Calculated properties

## Ag4TeSe2 (P1)
r2SCAN shifted to the HSE06 gap results
refractive index at 589 nm (at 33° from b): 4.01
refractive index at 589 nm (nearly perpendicular to the ab plane): 3.52
refractive index at 589 nm (at 41° from a): 3.61

## triclinic C9H9BrN2O4 (P-1)
r2SCAN+rVV10 shifted to the HSE06 gap results
refractive index at 589 nm (at 38° from b): 1.52
refractive index at 589 nm (at 35° from a): 1.78
refractive index at 589 nm (at 48° from c): 2.09